First-principles data

trigonal Zn$_2$SSe (11$\bar{2}$0) surface [P3m1, no. 156], 7.9 Å slab by HSE06 => IP 6.68 eV
tetragonal SiS$_2$ (110) surface, 9.5 Å slab by PET-OMat-S (machine-learned potential) => γ$_{surf}$ 0.55 J m⁻²
orthorhombic Th$_2$SiGe (010) surface [Pmc2$_1$, no. 26], 17.6 Å slab by r2SCAN => work function 3.34 eV
tetragonal indium gallium selenide (InGa$_7$Se$_8$) [P$\bar{4}$2m, no. 111] by LDA (remark: doubtful: it includes the strain energy of another functional's geometry) => energy of mixing ΔE$_{mix}$ (reference states: InSe and GaSe, both in space group I4/mcm) 20.40 meV atom⁻¹